crystal  method  remark  mean electron effective mass, m<sub>e</sub>* [m_0]
amorphous Ga-Sn-Zn-O (Ga:Sn:Zn = 1:2:4)  TASK  a learned potential made the glass; not checked against measurements  0.303